[r2SCAN] Hf4PdAg (P4/mmm): reflectance (λ = 450 nm) = 52 %, reflectance (λ = 550 nm) = 57 %, reflectance (λ = 633 nm) = 52 %, reflectance (λ = 650 nm) = 52 %
[r2SCAN] SrFePdAs₂ (strontium iron palladium arsenide) (I-4m2): volume scaling exponent of the magnetic moment = 0.40, incompressibility K = 59.1 GPa
[r²SCAN+rVV10] PtRu2(NH3)10Cl10 (C2/m): nearest-neighbour bond length d(N–H) = 1.02 Å, nearest-neighbour bond length d(Ru–N) = 2.10 Å, nearest-neighbour bond length d(H–Cl) = 2.15 Å, nearest-neighbour bond length d(Pt–Cl) = 2.32 Å, nearest-neighbour bond length d(Ru–Cl) = 2.34 Å
[r²SCAN+rVV10] Sr₄Se₃ (strontium selenide) (R-3m): real part of the dielectric function at 633 nm = 4.4, imaginary dielectric function ε2(633 nm) = 1.8
[r²SCAN+rVV10] C₁₂H₈MnN₂Se₃Sn (P-1): elastic tensor component C45 = -2.3 GPa, elastic tensor component C46 = -0.1 GPa, elastic tensor component C56 = -1.4 GPa
[r2SCAN] YScP (yttrium scandium phosphide) (I4/mmm): N_4d(EF) of Y in states/(eV·Y atom) = 1.35, N_3d(EF) of Sc in states/(eV·Sc atom) = 1.27, N_3p(EF) of P in states/(eV·P atom) = 0.077
[r2SCAN] intermetallic SrPtZn (Pnma): heat of formation = -0.77 eV per atom
[r2SCAN] ScCoCuAl (F-43m): CIELAB lightness L* = 75, CIELAB a* (+ red, − green) = 6, CIELAB b* = 9, C* value in CIELAB color space = 11
[r2SCAN] IrPtB (iridium platinum boride) (P2₁/m): total DOS at the Fermi energy calculated with SOC = 0.40 per eV per atom, cohesive energy including spin-orbit coupling = 6.09 eV per atom
[r²SCAN+rVV10] La4As2TeSe (P2/m): elastic tensor component C46 = 23.6 GPa
[r2SCAN] Pu₂F₅ (plutonium fluoride) (Ibam): cell volume per atom = 13.6 Å³ per atom
[r²SCAN+rVV10] Ba₂PI (R-3m): ab-plane effective electron mass = 0.46 m_0, electron mass parallel to the c-axis = 0.48 m_0